Simulation summary

Q: What does r2SCAN meta-GGA give for Hf3Rh4Ge2Si2 [Immm, no. 71] (remark: metallic, and in good metals electrons carry most of the heat)?
A: The ratio of bulk modulus to shear modulus is 2.14, the speed of longitudinal sound waves is 5.39 km/s, the shear sound velocity is 2.89 km/s, the Debye sound velocity vD is 3.23 km/s, the Debye temperature TD is 384 K and the minimum lattice thermal conductivity is 0.99 W/(m K).